1. rhombohedral Al4Pd2Li in R3m: r²SCAN, from the optical spectrum free-carrier plasma frequency ω_p 6.50 eV
2. CuAl4 in I4/mmm: r²SCAN, from the optical spectrum free-carrier plasma frequency ω_p 9.35 eV
3. orthorhombic Mo3O7F2 in Amm2, wavelength: 555, thickness: 200: r²SCAN, from the optical spectrum free-carrier plasma frequency ω_p 3.37 eV
4. La7Te8 in Fm-3m, wavelength: 633, thickness: 10: r²SCAN+rVV10, from the optical spectrum free-carrier plasma frequency ω_p 3.25 eV
5. cubic BiY6Ca2Se7 in Fm-3m: r²SCAN, from the optical spectrum free-carrier plasma frequency ω_p 2.95 eV
6. rhombohedral Zr2Hf2CN3 in R-3m: r²SCAN, from the optical spectrum free-carrier plasma frequency ω_p 7.29 eV
7. tetragonal Zn2NaO2 in I4/mmm: r²SCAN, from the optical spectrum free-carrier plasma frequency ω_p 3.77 eV
8. trigonal Y3Ca2Te4Cl2 in P-3m1: r²SCAN+rVV10, from the optical spectrum free-carrier plasma frequency ω_p 3.37 eV
9. rhombohedral Ag17Ba2 in R-3m: r²SCAN, from the optical spectrum free-carrier plasma frequency ω_p 3.95 eV
10. orthorhombic RhHoGe2 in Immm: r²SCAN, from the optical spectrum free-carrier plasma frequency ω_p 3.31 eV
11. tetragonal TiLuN2 in P4/nmm: r²SCAN+rVV10, from the optical spectrum free-carrier plasma frequency ω_p 3.95 eV
12. rhombohedral Ag5Br2Cl4 in R-3m: r²SCAN, from the optical spectrum free-carrier plasma frequency ω_p 1.61 eV